Calculated properties

amorphous phase of InGaZnO4 (3 K/ps quench), In atom (with a share of the trapped electrons; neighbours O at 2.09, 2.11, 2.14 and 2.33 Å; nearest metal Ga at 2.63 Å; 1.98 Å from the defect) at an O vacancy holding one H (charge -1; as H on metal; the missing O was bonded to 2 In, 1 Ga and 1 Zn; nearest metals Zn at 1.7 Å, Ga at 1.7 Å, In at 2.0 Å, In at 2.3 Å and Zn at 3.2 Å); r2SCAN (remark: not checked against measurements; a learned potential made the glass; it may ionize in a larger cell; metals trap two of the electrons, and in HSE06 such forms are almost never as stable as charge +1; without the cell's charged background, about 0.2 eV higher per unit of positive charge; with the core hole its sign may differ); initial-state In 1s binding-energy shift (relative to its element's mean in the defect-free film) -0.03 eV; initial-state In 1s binding-energy shift (relative to the same atom without the defect) -0.08 eV